Task: estimate the r²SCAN + Boltzmann transport with a constant relaxation time result for SrTl (Pm-3m) (r2SCAN structure) (remark: this method missed its lab check on Hall coefficients for a constant mean free path).
Answer: ordinary Hall coefficient for ω_cτ ≪ 1 at 295 K (R_H < 0 for electrons) 1.08 ×10⁻¹⁰ m³/C

Q: What does HSE06 + Boltzmann transport with a constant relaxation time give for K2Cs (No. 194) (at the r2SCAN equilibrium geometry) (remark: the same calculation in r2SCAN missed its lab check on Hall coefficients for a constant mean free path)?
A: The ordinary low-field Hall coefficient R_H for B ∥ a at 295 K (negative for electrons) is -10.3 ×10⁻¹⁰ m³/C, the low-field ordinary R_H (295 K, H ∥ c) is -5.12 ×10⁻¹⁰ m³/C and the 295 K ordinary Hall coeff. (low field, avg. over directions, − for electrons, + for holes) is -8.57 ×10⁻¹⁰ m³/C.

Task: estimate the r²SCAN + Boltzmann transport with a constant mean free path result for Ba5Sn3 (I4/mcm) (r2SCAN structure) (remark: this method missed its lab check; its Fermi surface is small, so slight doping could change this greatly; the bands' parts of the mean Hall coefficient nearly cancel, so unequal scattering could change even its sign; so anisotropic that a polycrystal's value can lie far from the mean).
Answer: ordinary low-field Hall coefficient R_H for B ∥ a at 295 K (negative for electrons) -121 ×10⁻¹⁰ m³/C, low-field ordinary R_H (295 K, H ∥ c) 182 ×10⁻¹⁰ m³/C and 295 K ordinary Hall coeff. (low field, avg. over directions, − for electrons, + for holes) -20.2 ×10⁻¹⁰ m³/C

Q: What does PBEsol + Boltzmann transport with a constant mean free path give for PdCoP (No. 129) (at the r2SCAN equilibrium geometry) (remark: the same calculation in r2SCAN missed its lab check; the mean Hall coefficient's sign depends on the scattering that is assumed)?
A: The ordinary low-field Hall coefficient R_H for B ∥ a at 295 K (negative for electrons) is -14.2 ×10⁻¹⁰ m³/C, the low-field ordinary R_H (295 K, H ∥ c) is -12.8 ×10⁻¹⁰ m³/C and the 295 K ordinary Hall coeff. (low field, avg. over directions, − for electrons, + for holes) is -13.7 ×10⁻¹⁰ m³/C.

Q: What does r²SCAN + SOC + Boltzmann transport with a constant mean free path give for BaGe3 (No. 194) (at the r2SCAN equilibrium geometry) (remark: the same calculation in r2SCAN missed its lab check; so anisotropic that a polycrystal's value can lie far from the mean)?
A: The ordinary low-field Hall coefficient R_H for B ∥ a at 295 K (negative for electrons) is -2.42 ×10⁻¹⁰ m³/C, the low-field ordinary R_H (295 K, H ∥ c) is -26.9 ×10⁻¹⁰ m³/C and the 295 K ordinary Hall coeff. (low field, avg. over directions, − for electrons, + for holes) is -10.6 ×10⁻¹⁰ m³/C.

Q: What does LAK + Boltzmann transport with a constant relaxation time give for Al4Zr3C6 (No. 166) (at the r2SCAN equilibrium geometry) (remark: the same calculation in r2SCAN missed its lab check on Hall coefficients for a constant mean free path; a component's sign depends on the scattering that is assumed; may not be converged; so anisotropic that a polycrystal's value can lie far from the mean)?
A: The ordinary low-field Hall coefficient R_H for B ∥ a at 295 K (negative for electrons) is 2.83 ×10⁻¹⁰ m³/C, the low-field ordinary R_H (295 K, H ∥ c) is -3.64 ×10⁻¹⁰ m³/C and the 295 K ordinary Hall coeff. (low field, avg. over directions, − for electrons, + for holes) is 0.675 ×10⁻¹⁰ m³/C.

Task: estimate the PBEsol + Boltzmann transport with a constant relaxation time result for TlMg2 (No. 189) (at the r2SCAN equilibrium geometry) (remark: the same calculation in r2SCAN missed its lab check on Hall coefficients for a constant mean free path; a component's sign depends on the scattering that is assumed).
Answer: ordinary low-field Hall coefficient R_H for B ∥ a at 295 K (negative for electrons) 0.867 ×10⁻¹⁰ m³/C, low-field ordinary R_H (295 K, H ∥ c) 0.066 ×10⁻¹⁰ m³/C and 295 K ordinary Hall coeff. (low field, avg. over directions, − for electrons, + for holes) 0.600 ×10⁻¹⁰ m³/C

Task: estimate the LAK + Boltzmann transport with a constant relaxation time result for SnPd5Si (No. 123) (at the r2SCAN equilibrium geometry) (remark: the same calculation in r2SCAN missed its lab check on Hall coefficients for a constant mean free path).
Answer: ordinary low-field Hall coefficient R_H for B ∥ a at 295 K (negative for electrons) 7.72 ×10⁻¹⁰ m³/C, low-field ordinary R_H (295 K, H ∥ c) 2.40 ×10⁻¹⁰ m³/C and 295 K ordinary Hall coeff. (low field, avg. over directions, − for electrons, + for holes) 5.94 ×10⁻¹⁰ m³/C

Task: estimate the r²SCAN + Boltzmann transport with electron-phonon scattering result for LiPdAl2 (Fm-3m) (remark: this method missed its lab check on Hall coefficients for a constant mean free path).
Answer: ordinary Hall coefficient for ω_cτ ≪ 1 at 295 K (R_H < 0 for electrons) 1.82 ×10⁻¹⁰ m³/C and lattice-scattering-limited Hall mobility at 295 K 32 cm²/(V s)

Task: estimate the r²SCAN + SOC + Boltzmann transport with a constant relaxation time result for IrNaO3 (No. 63) (r2SCAN-optimized geometry with lattice parameters a < c < b) (remark: the same calculation in r2SCAN missed its lab check on Hall coefficients for a constant mean free path; so anisotropic that a polycrystal's value can lie far from the mean; numerically unsure, as it hardly conducts in one direction).
Answer: ordinary low-field Hall coefficient R_H for B ∥ a at 295 K (negative for electrons) -0.898 ×10⁻¹⁰ m³/C, ordinary low-field Hall coefficient R_H for B ∥ b at 295 K (negative for electrons) 0.460 ×10⁻¹⁰ m³/C, low-field ordinary R_H (295 K, H ∥ c) 2.54 ×10⁻¹⁰ m³/C and 295 K ordinary Hall coeff. (low field, avg. over directions, − for electrons, + for holes) 0.700 ×10⁻¹⁰ m³/C

Task: estimate the LAK + Boltzmann transport with a constant relaxation time result for TlLa3C (No. 221) (at the r2SCAN equilibrium geometry) (remark: the same calculation in r2SCAN missed its lab check on Hall coefficients for a constant mean free path).
Answer: ordinary Hall coefficient for ω_cτ ≪ 1 at 295 K (R_H < 0 for electrons) 15.6 ×10⁻¹⁰ m³/C

Q: What does r²SCAN + Boltzmann transport with a constant mean free path give for LiB (P63/mmc) (r2SCAN structure) (remark: this method missed its lab check; the lattice has imaginary phonons at 295 K in one or more functionals; the mean Hall coefficient's sign depends on the scattering that is assumed; the bands' parts of the mean Hall coefficient nearly cancel, so unequal scattering could change even its sign; so anisotropic that a polycrystal's value can lie far from the mean)?
A: The ordinary low-field Hall coefficient R_H for B ∥ a at 295 K (negative for electrons) is -5.53 ×10⁻¹⁰ m³/C, the low-field ordinary R_H (295 K, H ∥ c) is 0.552 ×10⁻¹⁰ m³/C and the 295 K ordinary Hall coeff. (low field, avg. over directions, − for electrons, + for holes) is -3.51 ×10⁻¹⁰ m³/C.

Q: What does PBEsol + Boltzmann transport with a constant relaxation time give for CuCa (No. 11) (r2SCAN cell and atomic positions, with c > a > b) (remark: the same calculation in r2SCAN missed its lab check on Hall coefficients for a constant mean free path; so anisotropic that a polycrystal's value can lie far from the mean)?
A: The 295 K ordinary Hall coeff. (low field, avg. over directions, − for electrons, + for holes) is -2.23 ×10⁻¹⁰ m³/C.

Q: What does HSE06 + Boltzmann transport with a constant relaxation time give for theta-Ni2Si (at the r2SCAN equilibrium geometry) (remark: the same calculation in r2SCAN missed its lab check on Hall coefficients for a constant mean free path; the lattice has imaginary phonons at 295 K in one or more functionals)?
A: The ordinary low-field Hall coefficient R_H for B ∥ a at 295 K (negative for electrons) is 0.457 ×10⁻¹⁰ m³/C, the low-field ordinary R_H (295 K, H ∥ c) is 1.85 ×10⁻¹⁰ m³/C and the 295 K ordinary Hall coeff. (low field, avg. over directions, − for electrons, + for holes) is 0.923 ×10⁻¹⁰ m³/C.

Task: estimate the PBEsol + Boltzmann transport with a constant relaxation time result for InAu2Zr2 (No. 127) (at the r2SCAN equilibrium geometry) (remark: the same calculation in r2SCAN missed its lab check on Hall coefficients for a constant mean free path; a component's sign depends on the scattering that is assumed; so anisotropic that a polycrystal's value can lie far from the mean).
Answer: ordinary low-field Hall coefficient R_H for B ∥ a at 295 K (negative for electrons) -1.92 ×10⁻¹⁰ m³/C, low-field ordinary R_H (295 K, H ∥ c) -11.6 ×10⁻¹⁰ m³/C and 295 K ordinary Hall coeff. (low field, avg. over directions, − for electrons, + for holes) -5.15 ×10⁻¹⁰ m³/C

Q: What does PBEsol + Boltzmann transport with a constant relaxation time give for Cu2ScSi2 (No. 139) (at the r2SCAN equilibrium geometry) (remark: the same calculation in r2SCAN missed its lab check on Hall coefficients for a constant mean free path)?
A: The ordinary low-field Hall coefficient R_H for B ∥ a at 295 K (negative for electrons) is 2.53 ×10⁻¹⁰ m³/C, the low-field ordinary R_H (295 K, H ∥ c) is 0.534 ×10⁻¹⁰ m³/C and the 295 K ordinary Hall coeff. (low field, avg. over directions, − for electrons, + for holes) is 1.86 ×10⁻¹⁰ m³/C.

Q: What does r²SCAN + Boltzmann transport with a constant relaxation time give for rock-salt LuTe (Fm-3m) (r2SCAN structure) (remark: this method missed its lab check on Hall coefficients for a constant mean free path; without dispersion, so weakly bound layers or chains may lie too far apart; the lattice has imaginary phonons at 295 K in one or more functionals)?
A: The ordinary Hall coefficient for ω_cτ ≪ 1 at 295 K (R_H < 0 for electrons) is -2.45 ×10⁻¹⁰ m³/C.

Task: estimate the r²SCAN + SOC + Boltzmann transport with a constant mean free path result for antiperovskite InSc3C (No. 221) (at the r2SCAN equilibrium geometry) (remark: the same calculation in r2SCAN missed its lab check; its Fermi surface is small, so slight doping could change this greatly).
Answer: ordinary Hall coefficient for ω_cτ ≪ 1 at 295 K (R_H < 0 for electrons) -157 ×10⁻¹⁰ m³/C

Q: What does LAK + Boltzmann transport with a constant relaxation time give for Li2Pd (P6/mmm) (r2SCAN structure) (remark: the same calculation in r2SCAN missed its lab check on Hall coefficients for a constant mean free path; the lattice has imaginary phonons at 295 K in one or more functionals; so anisotropic that a polycrystal's value can lie far from the mean)?
A: The ordinary low-field Hall coefficient R_H for B ∥ a at 295 K (negative for electrons) is -0.971 ×10⁻¹⁰ m³/C, the low-field ordinary R_H (295 K, H ∥ c) is -0.447 ×10⁻¹⁰ m³/C and the 295 K ordinary Hall coeff. (low field, avg. over directions, − for electrons, + for holes) is -0.797 ×10⁻¹⁰ m³/C.

Q: What does RPBE + Boltzmann transport with electron-phonon scattering give for L12 Cu3Pt (remark: the same calculation in r2SCAN missed its lab check on Hall coefficients for a constant mean free path)?
A: The ordinary Hall coefficient for ω_cτ ≪ 1 at 295 K (R_H < 0 for electrons) is -0.254 ×10⁻¹⁰ m³/C and the lattice-scattering-limited Hall mobility at 295 K is 7.1 cm²/(V s).

Q: What does LAK + Boltzmann transport with a constant relaxation time give for IrLaSi (No. 198) (at the r2SCAN equilibrium geometry) (remark: the same calculation in r2SCAN missed its lab check on Hall coefficients for a constant mean free path)?
A: The ordinary Hall coefficient for ω_cτ ≪ 1 at 295 K (R_H < 0 for electrons) is 8.29 ×10⁻¹⁰ m³/C.

Task: estimate the PBEsol + Boltzmann transport with a constant mean free path result for MgSr (No. 221) (at the r2SCAN equilibrium geometry) (remark: the same calculation in r2SCAN missed its lab check).
Answer: ordinary Hall coefficient for ω_cτ ≪ 1 at 295 K (R_H < 0 for electrons) 1.27 ×10⁻¹⁰ m³/C

Task: estimate the HSE06 + Boltzmann transport with a constant relaxation time result for hexagonal close-packed Zn (at the r2SCAN equilibrium geometry) (remark: the same calculation in r2SCAN missed its lab check on Hall coefficients for a constant mean free path; a component's sign depends on the scattering that is assumed).
Answer: ordinary low-field Hall coefficient R_H for B ∥ a at 295 K (negative for electrons) -0.528 ×10⁻¹⁰ m³/C, low-field ordinary R_H (295 K, H ∥ c) 2.13 ×10⁻¹⁰ m³/C and 295 K ordinary Hall coeff. (low field, avg. over directions, − for electrons, + for holes) 0.358 ×10⁻¹⁰ m³/C

Q: What does r²SCAN + Boltzmann transport with a constant relaxation time give for Pd3Sr2P3 (No. 71) (structure optimized with r2SCAN, axes chosen so that c > b > a) (remark: this method missed its lab check on Hall coefficients for a constant mean free path; a component's sign depends on the scattering that is assumed; so anisotropic that a polycrystal's value can lie far from the mean)?
A: The ordinary low-field Hall coefficient R_H for B ∥ a at 295 K (negative for electrons) is -2.68 ×10⁻¹⁰ m³/C, the ordinary low-field Hall coefficient R_H for B ∥ b at 295 K (negative for electrons) is 5.80 ×10⁻¹⁰ m³/C, the low-field ordinary R_H (295 K, H ∥ c) is 0.795 ×10⁻¹⁰ m³/C and the 295 K ordinary Hall coeff. (low field, avg. over directions, − for electrons, + for holes) is 1.30 ×10⁻¹⁰ m³/C.